First-principles data

| Compound | Space group | Method | Result |
|---|---|---|---|
| P2 S1 Sc6 Te3 | C2/m | r2SCAN | occupation n_5p per Te atom 4.7; E$_F$-referenced center of mass of the occupied Te 5p partial DOS -3.89 eV; occupation n_3p per S atom 4.8; E$_F$-referenced center of mass of the occupied S 3p partial DOS -5.53 eV |
| C$_7$H$_{14}$BrNO | P$\bar{1}$ | r2SCAN+rVV10 | occupation n_2p per C atom 2.9; occupied C 2p band center relative to the valence band maximum -5.17 eV; occupation n_1s per H atom 0.7; occupied H 1s band center relative to the valence band maximum -5.61 eV; occupation n_2p per O atom 4.5; occupied O 2p band center relative to the valence band maximum -3.67 eV |
| N1 Ni3 Zn1 | Pm$\bar{3}$m | r2SCAN | occupation n_3d per Ni atom 8.8; E$_F$-referenced center of mass of the occupied Ni 3d partial DOS -1.97 eV; occupation n_3d per Zn atom 10; E$_F$-referenced center of mass of the occupied Zn 3d partial DOS -7.42 eV; occupation n_2p per N atom 4.3; E$_F$-referenced center of mass of the occupied N 2p partial DOS -6.93 eV |
| Ba1 La1 Mg2 | Pmm2 | r2SCAN | occupation n_5p per Ba atom 6.0; E$_F$-referenced center of mass of the occupied Ba 5p partial DOS -14.06 eV; occupation n_5d per La atom 2.9; E$_F$-referenced center of mass of the occupied La 5d partial DOS -1.05 eV; occupation n_4f per La atom 0.1; E$_F$-referenced center of mass of the occupied La 4f partial DOS -0.54 eV |
| Pt1 Rh3 Si4 Y2 | P$\bar{4}$m2 | r2SCAN | occupation n_4d per Y atom 2.1; E$_F$-referenced center of mass of the occupied Y 4d partial DOS -2.77 eV; occupation n_4d per Rh atom 8.4; E$_F$-referenced center of mass of the occupied Rh 4d partial DOS -3.29 eV; occupation n_5d per Pt atom 8.9; E$_F$-referenced center of mass of the occupied Pt 5d partial DOS -4.57 eV |
| SrLaCuRuO6 | Pc | r2SCAN+U | occupation n_4d per Ru atom 5.6; occupied Ru 4d band center relative to the valence band maximum -4.10 eV; occupation n_2p per O atom 5.0; occupied O 2p band center relative to the valence band maximum -2.74 eV |
| K2 Pa1 Rb1 S4 | P2/m | r2SCAN+rVV10 | occupation n_4p per Rb atom 6.0; occupied Rb 4p band center relative to the valence band maximum -9.64 eV; occupation n_3p per K atom 6.0; occupied K 3p band center relative to the valence band maximum -13.18 eV; occupation n_6d per Pa atom 2.7; occupation n_5f per Pa atom 1.7 |
| RbTl2MoBr8 | P2/m | r2SCAN+U+rVV10 | occupation n_4p per Rb atom 6.0; occupied Rb 4p band center relative to the valence band maximum -10.13 eV; occupation n_6s per Tl atom 1.6; occupied Tl 6s band center relative to the valence band maximum -4.69 eV; occupation n_6p per Tl atom 1.1; occupation n_4d per Mo atom 4.6 |
| Ag3 Cr1 F1 O4 | P$\bar{4}$3m | r2SCAN | occupation n_2p per F atom 5.7; occupied F 2p band center relative to the valence band maximum -3.27 eV |
| La2 Np1 Rb3 Te6 | C2/m | r2SCAN+rVV10 | occupation n_5f per Np atom 4.2; occupied Np 5f band center relative to the valence band maximum -0.46 eV; occupation n_5s per Te atom 1.7; occupied Te 5s band center relative to the valence band maximum -10.20 eV; occupation n_5p per Te atom 4.8; occupied Te 5p band center relative to the valence band maximum -1.86 eV |
| F2 O4 Pb2 Se1 | C2/c | r2SCAN | occupation n_6s per Pb atom 1.9; occupied Pb 6s band center relative to the valence band maximum -5.09 eV; occupation n_6p per Pb atom 0.7; occupied Pb 6p band center relative to the valence band maximum -3.85 eV; occupation n_4p per Se atom 1.4; occupied Se 4p band center relative to the valence band maximum -5.84 eV |
| Ag3 As1 Br2 F6 | C2/m | r2SCAN | occupation n_4d per Ag atom 9.9; occupied Ag 4d band center relative to the valence band maximum -2.08 eV; occupation n_4s per As atom 0.6; occupied As 4s band center relative to the valence band maximum -11.71 eV; occupation n_4p per As atom 0.9; occupied As 4p band center relative to the valence band maximum -7.94 eV |
| Rh4 Ru1 Zr5 | P4/mmm | r2SCAN | occupation n_4d per Zr atom 2.9; E$_F$-referenced center of mass of the occupied Zr 4d partial DOS -3.07 eV; occupation n_4d per Ru atom 7.4; E$_F$-referenced center of mass of the occupied Ru 4d partial DOS -2.93 eV; occupation n_4d per Rh atom 8.3; E$_F$-referenced center of mass of the occupied Rh 4d partial DOS -3.27 eV |
| Ag1 F6 Hg2 | P4$_2$/mnm | r2SCAN | occupation n_4d per Ag atom 9.3; occupied Ag 4d band center relative to the valence band maximum -2.22 eV; occupation n_5d per Hg atom 9.9; occupied Hg 5d band center relative to the valence band maximum -4.32 eV; occupation n_2p per F atom 5.7; occupied F 2p band center relative to the valence band maximum -3.12 eV |
| Na3AlSb2 | Ibam | r2SCAN+rVV10 | occupation n_3p per Al atom 2.0; occupation n_5s per Sb atom 1.6; occupied Sb 5s band center relative to the valence band maximum -8.40 eV; occupation n_5p per Sb atom 4.2; occupied Sb 5p band center relative to the valence band maximum -1.51 eV |
| Au1 In1 Pt2 | Pmmm | r2SCAN | occupation n_5d per Pt atom 9.1; E$_F$-referenced center of mass of the occupied Pt 5d partial DOS -3.06 eV; occupation n_5d per Au atom 9.7; E$_F$-referenced center of mass of the occupied Au 5d partial DOS -4.40 eV; occupation n_5s per In atom 1.0; E$_F$-referenced center of mass of the occupied In 5s partial DOS -7.13 eV |
| PdTiSe2 | P21/c | r2SCAN+rVV10 | occupation n_4d per Pd atom 9.1; E$_F$-referenced center of mass of the occupied Pd 4d partial DOS -3.46 eV; occupation n_3d per Ti atom 2.7; E$_F$-referenced center of mass of the occupied Ti 3d partial DOS -2.71 eV; occupation n_4p per Se atom 4.5; E$_F$-referenced center of mass of the occupied Se 4p partial DOS -3.39 eV |
| Ni3 Te2 | Ibam | r2SCAN | occupation n_3d per Ni atom 8.9; E$_F$-referenced center of mass of the occupied Ni 3d partial DOS -1.87 eV; occupation n_5s per Te atom 1.8; E$_F$-referenced center of mass of the occupied Te 5s partial DOS -12.62 eV; occupation n_5p per Te atom 4.3; E$_F$-referenced center of mass of the occupied Te 5p partial DOS -4.79 eV |
| Ni5 Si3 Yb1 | Pnma | r2SCAN | occupation n_3p per Si atom 3.0; E$_F$-referenced center of mass of the occupied Si 3p partial DOS -4.15 eV |
| V$_2$CAs MAX phase | - | r2SCAN | occupation n_3d per V atom 3.9; E$_F$-referenced center of mass of the occupied V 3d partial DOS -2.99 eV; occupation n_2p per C atom 3.3; E$_F$-referenced center of mass of the occupied C 2p partial DOS -4.62 eV; occupation n_4s per As atom 1.6; E$_F$-referenced center of mass of the occupied As 4s partial DOS -12.04 eV |
| Ag1 Ga1 Zr2 | Fm$\bar{3}$m | r2SCAN | occupation n_4d per Zr atom 3.1; E$_F$-referenced center of mass of the occupied Zr 4d partial DOS -1.77 eV; occupation n_4d per Ag atom 9.7; E$_F$-referenced center of mass of the occupied Ag 4d partial DOS -5.42 eV; occupation n_4s per Ga atom 1.2; E$_F$-referenced center of mass of the occupied Ga 4s partial DOS -6.63 eV |
| Au1 Ba1 Ga2 | R$\bar{3}$m | r2SCAN | occupation n_5p per Ba atom 5.9; E$_F$-referenced center of mass of the occupied Ba 5p partial DOS -13.73 eV; occupation n_5d per Au atom 9.5; E$_F$-referenced center of mass of the occupied Au 5d partial DOS -5.02 eV; occupation n_4s per Ga atom 1.4; E$_F$-referenced center of mass of the occupied Ga 4s partial DOS -5.83 eV |
| Ga2AlSn | R-3m | r2SCAN | occupation n_4s per Ga atom 1.2; E$_F$-referenced center of mass of the occupied Ga 4s partial DOS -5.59 eV; occupation n_4p per Ga atom 1.9; E$_F$-referenced center of mass of the occupied Ga 4p partial DOS -3.80 eV; occupation n_3p per Al atom 1.9; E$_F$-referenced center of mass of the occupied Al 3p partial DOS -4.80 eV |
| YBi(AsO4)2 | I-4m2 | r2SCAN | occupation n_4d per Y atom 1.1; occupied Y 4d band center relative to the valence band maximum -3.52 eV; occupation n_6s per Bi atom 1.9; occupied Bi 6s band center relative to the valence band maximum -7.57 eV; occupation n_6p per Bi atom 1.1; occupied Bi 6p band center relative to the valence band maximum -4.44 eV |
| C$_4$H$_6$HgN$_8$S$_2$ | P2$_1$/c | r2SCAN+rVV10 | occupation n_5d per Hg atom 9.9; occupied Hg 5d band center relative to the valence band maximum -5.88 eV; occupation n_2p per C atom 2.7; occupied C 2p band center relative to the valence band maximum -5.90 eV; occupation n_2p per N atom 3.1; occupied N 2p band center relative to the valence band maximum -4.87 eV |
| Co5 La2 Zn5 | Pmmm | r2SCAN | occupation n_5d per La atom 2.9; E$_F$-referenced center of mass of the occupied La 5d partial DOS -2.52 eV; occupation n_4f per La atom 0.2; E$_F$-referenced center of mass of the occupied La 4f partial DOS -1.63 eV; occupation n_3d per Co atom 7.8; E$_F$-referenced center of mass of the occupied Co 3d partial DOS -2.36 eV |
| sodium bis(oxalate)borate | Cmcm | r2SCAN | occupation n_2p per B atom 1.1; occupied B 2p band center relative to the valence band maximum -7.30 eV; occupation n_2p per C atom 1.9; occupied C 2p band center relative to the valence band maximum -6.49 eV; occupation n_2p per O atom 4.6; occupied O 2p band center relative to the valence band maximum -3.63 eV |
| Ba3 Ga1 Pt8 | R3m | r2SCAN | occupation n_4p per Ga atom 1.8; E$_F$-referenced center of mass of the occupied Ga 4p partial DOS -3.69 eV |
| Br2 Rb5 Te2 | Cmce | r2SCAN+rVV10 | occupation n_4p per Rb atom 6.0; occupied Rb 4p band center relative to the valence band maximum -11.71 eV; occupation n_5s per Te atom 1.8; occupied Te 5s band center relative to the valence band maximum -9.74 eV; occupation n_5p per Te atom 5.1; occupied Te 5p band center relative to the valence band maximum -1.32 eV |
| sodium cobalt carbonophosphate | P2$_1$ | r2SCAN+U | occupation n_3d per Co atom 7.2; occupied Co 3d band center relative to the valence band maximum -2.32 eV; occupation n_2p per C atom 1.4; occupied C 2p band center relative to the valence band maximum -6.44 eV; occupation n_3p per P atom 1.1; occupied P 3p band center relative to the valence band maximum -5.50 eV |
| Bi1 Hf1 Te1 | R$\bar{3}$m | r2SCAN+rVV10 | occupation n_6s per Bi atom 1.8; E$_F$-referenced center of mass of the occupied Bi 6s partial DOS -10.56 eV; occupation n_6p per Bi atom 3.3; E$_F$-referenced center of mass of the occupied Bi 6p partial DOS -2.21 eV; occupation n_5d per Hf atom 3.0; occupation n_5s per Te atom 1.8 |
| Br3 Cl1 Cs6 H2 | C2/m | r2SCAN+rVV10 | occupation n_5p per Cs atom 6.0; occupied Cs 5p band center relative to the valence band maximum -7.98 eV; occupation n_1s per H atom 1.6; occupied H 1s band center relative to the valence band maximum -0.08 eV; occupation n_4p per Br atom 5.8; occupied Br 4p band center relative to the valence band maximum -1.97 eV |